{"compound": "substitutional Se on Si site 2 (1 Ge and 3 Si neighbors) in layer 3 of the a-Ti0.33(Si,Ge)0.67/Si0.5Ge0.5 interface (sample 4)", "method": "a tunnelling model on HSE06 (VASP, unrelaxed)", "log10(ρc [Ω·cm²])": -9.32}
{"compound": "S for Si in plane 2 (site 1, with 3 Ge and 1 Si as neighbours) at a contact of amorphous Ti0.50(Si,Ge)0.50 on Si0.5Ge0.5, sample 10", "method": "a tunnelling model on r²SCAN (our DFT code, unrelaxed)", "log10(ρc [Ω·cm²])": -9.42}
{"compound": "substitutional B on Si site 5 (1 Ti and 4 Si neighbours) in plane 1 of the a-Ti0.50Si0.50/Si contact (wide sample 6)", "method": "PET-MAD (a learned potential, unrelaxed)", "ΔE_seg (bulk reference) [eV]": -0.199}
{"compound": "(11-24) grain boundary in ruthenium containing a monovacancy at its compressed site", "method": "LDA (SIESTA, on a learned potential's structure, single-ζ)", "RA product [fΩ m²]": 0.7204}
{"compound": "Ru (10-11) grain boundary with S at interstitial site 2", "method": "r²SCAN", "E_seg per defect [eV]": -1.29, "γ_GB [J/m^2]": -1.00, "excess volume per unit area [Å]": 1.09, "RA product [fΩ m²]": 0.6729}
{"compound": "Σ5(210) Cu GB with O_Cu at the loose site and a vacancy V_Cu at the tight site", "method": "PET-MAD (a learned potential)", "E_seg per defect [eV]": -1.07, "γ_GB [J/m^2]": -0.103, "excess volume per unit area [Å]": 0.671}
{"compound": "O-covered Re(0001) under a strain of +1%", "method": "r²SCAN (VASP, free layers: 2, k points: 12, layers: 4)", "O adatom adsorption energy (1/4 ML) [eV]": -3.79, "adsorption energy E_ads of the O added between 1/4 and 1/2 ML [eV]": -3.65, "adsorbate-induced work function change at 1/4 ML [eV]": 0.07, "wavenumber of the perpendicular mode of adsorbed O at 1/4 ML [cm-1]": 541}
{"compound": "O-covered Pt(111) under a strain of +5%", "method": "HSE06 (our DFT code)", "O adatom adsorption energy (1/4 ML) [eV]": -1.59, "adsorption energy E_ads of the O added between 1/4 and 1/2 ML [eV]": -1.19, "adsorption energy of oxygen on increasing the coverage from 1/2 to 1 ML [eV]": -0.345, "adsorbate-induced work function change at 1/4 ML [eV]": 0.28}
{"compound": "O on 2 ML Ir/Pt(111) under +3% strain", "method": "PET-MAD (a learned potential)", "O adatom adsorption energy (1/4 ML) [eV]": -3.19, "adsorption energy E_ads of the O added between 1/4 and 1/2 ML [eV]": -2.43, "adsorption energy of oxygen on increasing the coverage from 1/2 to 1 ML [eV]": -1.82, "wavenumber of the perpendicular mode of adsorbed O at 1/4 ML [cm-1]": 380}
{"compound": "Si diffusion step along Si(0)-Si(II)-O at the Si(001)-SiO2 boundary strained by +1.4% (structure B, entry 46, 2.34 Å Si-Si bond, 150° Si-O-Si angle)", "method": "PET-MAD (a learned potential)", "E_final − E_initial for the jump [eV]": -0.858, "migration barrier [eV]": 0.0190}
{"compound": "O adsorbed on monolayer Mo on W(110) after exposure to 3 L of O2 at 350 K", "method": "kinetic Monte Carlo on the mean of r²SCAN and BEEF-vdW", "O* coverage [ML]": 0.30}
{"compound": "Σ3 (111) twin boundary in iridium with carbon replacing the host atom at the crowded site", "method": "PET-MAD (a learned potential)", "E_seg per defect [eV]": -1.07, "γ_GB [J/m^2]": -2.61, "excess volume per unit area [Å]": 1.22}
{"compound": "phosphorus jump along the O–Ge–O linkage, where germanium replaces Si⁴⁺, around site 32 in model A of the Si(001)–SiO2 interface (Si–O–Si bond angles 167° and 165°)", "method": "HSE06", "E_final − E_initial for the jump [eV]": -0.245, "migration barrier [eV]": 0.601}
{"compound": "Σ11(332) grain boundary in Cu with S for its roomy atom and its tight atom taken out", "method": "PET-MAD (a learned potential)", "E_seg per defect [eV]": -0.646, "excess volume per unit area [Å]": 0.769}
{"compound": "Sb hopping along Si³⁺-Si³⁺-O at a Si(001)/SiO2 interface, model B (entry 2: Si-Si 2.26 Å, Si-O-Si 125°)", "method": "PET-MAD (a learned potential)", "formation energy referenced to the atom in crystalline Si [eV]": 3.92, "E_final − E_initial for the jump [eV]": 0.998}
{"compound": "aluminum migration via Si³⁺–Si³⁺–O in a-SiO2 with an O vacancy (entry 1, d(Si–Si) = 2.32 Å, ∠Si–O–Si = 115°)", "method": "PET-MAD (a learned potential)", "E_final − E_initial for the jump [eV]": -1.02, "migration barrier [eV]": 0.681}
{"compound": "Al for Si in plane 2 (site 3, with 4 Si as neighbours) at a contact of amorphous Ni0.50Si0.50 on Si, sample 4", "method": "a tunnelling model on r²SCAN (VASP, relaxed)", "log10(ρc [Ω·cm²])": -9.32}
{"compound": "Σ = 5 (210) grain boundary in pure copper", "method": "PET-MAD (a learned potential, grain ang: 20, relaxed ang: 15)", "γ_GB [J/m^2]": 0.979, "excess volume per unit area [Å]": 0.341}
{"compound": "Ge diffusion step along O-Si⁴⁺-O (site 136, θ(Si-O-Si) = 166°, 150°) in a strained amorphous SiO2 network (ε = +4.0%) with a V_O defect", "method": "PET-MAD (a learned potential)", "formation energy referenced to the atom in crystalline Si [eV]": 1.98, "E_final − E_initial for the jump [eV]": 2.40}
{"compound": "Ge-site As impurity in an a-Ti0.50(Si,Ge)0.50 film contacting Si0.5Ge0.5 (site 3 of sample 11, coordination shell of 1 Ti and 3 Ge)", "method": "HSE06+SOC", "ΔE_seg (bulk reference) [eV]": -1.34, "change in n-type Schottky barrier height [eV]": -0.0521}
{"compound": "Si(111)/SiO2 interface model A with P hopping via Si³⁺-O-Si³⁺ (site 14, θ(Si-O-Si) = 136°)", "method": "PET-MAD (a learned potential)", "formation energy referenced to the atom in crystalline Si [eV]": 4.10, "migration barrier [eV]": 1.01}
{"compound": "Ru (20-21) grain boundary with C at interstitial site 1", "method": "r²SCAN", "excess volume per unit area [Å]": 0.301, "RA product [fΩ m²]": 0.5619}
{"compound": "Ga for Si in plane 1 (site 1, with 1 Ti, 1 Ge and 3 Si as neighbours) at a contact of amorphous Ti0.50(Si,Ge)0.50 on Si0.5Ge0.5, sample 17", "method": "r²SCAN (VASP, relaxed)", "ΔE_seg (bulk reference) [eV]": -0.774, "change in n-type Schottky barrier height [eV]": 0.160, "V_doped − V_undoped [Å^3]": -0.322}
{"compound": "Si-site As at the junction of amorphous Ti0.50Si0.50 with Si (sample no. 7, layer 1, site no. 3, local environment: 4 Ti, 2 Si)", "method": "PET-MAD (a learned potential, unrelaxed)", "ΔE_seg (bulk reference) [eV]": -0.676}
{"compound": "oxygen on Au(111)", "method": "r²SCAN (VASP, four layers)", "O adatom adsorption energy (1/4 ML) [eV]": -0.145, "adsorbate-induced work function change at 1/4 ML [eV]": 0.60, "wavenumber of the perpendicular mode of adsorbed O at 1/4 ML [cm-1]": 386}
{"compound": "oxygen on Y(0001) at -2.5% strain", "method": "PET-MAD (a learned potential)", "O adatom adsorption energy (1/4 ML) [eV]": -7.24, "adsorption energy E_ads of the O added between 1/4 and 1/2 ML [eV]": -7.10, "adsorption energy of oxygen on increasing the coverage from 1/2 to 1 ML [eV]": -7.34, "wavenumber of the perpendicular mode of adsorbed O at 1/4 ML [cm-1]": 365}
{"compound": "Sn impurity occupying Si site 1 in atomic plane 1 of an amorphous Ti0.62(Si,Ge)0.38 contact to Si0.5Ge0.5 (sample 3, neighbouring atoms: 3 Ti, 2 Ge and 1 Si)", "method": "a tunnelling model on HSE06 (VASP, unrelaxed)", "log10(ρc [Ω·cm²])": -8.63}
{"compound": "amorphous Ti0.50Si0.50 contact on Si (sample 15) with In in place of the Si atom at site 4 in the film (adjacent to 6 Ti and 2 Si)", "method": "HSE06+SOC", "ΔE_seg (bulk reference) [eV]": -1.75, "change in n-type Schottky barrier height [eV]": -0.210}
{"compound": "O adlayer on a monolayer Re film on W(110) under an imposed strain of +4%", "method": "r²SCAN (our DFT code)", "O adatom adsorption energy (1/4 ML) [eV]": -3.75, "adsorption energy E_ads of the O added between 1/4 and 1/2 ML [eV]": -3.43}
{"compound": "Ga-for-Si substitution at plane 4, site 1 (4-fold coordinated by Si) in a-Ti0.50Si0.50-on-Si contact sample 6", "method": "PET-MAD (a learned potential, unrelaxed)", "ΔE_seg (bulk reference) [eV]": 0.114}
{"compound": "elementary diffusion step of lead along O–Si(IV)–O at the SiO2/Si(110) interface with -0.1% applied strain (model A, around site 40, Si–O–Si bridge angles 160° and 117°)", "method": "PET-MAD (a learned potential)", "formation energy referenced to the atom in crystalline Si [eV]": 3.36, "E_final − E_initial for the jump [eV]": -0.779}
{"compound": "B hopping along O-Si⁴⁺-O at a Si(001)/SiO2 interface, model B (around 10: Si-O-Si 137° and 121°)", "method": "HSE06", "E_final − E_initial for the jump [eV]": 0.863, "migration barrier [eV]": 2.52}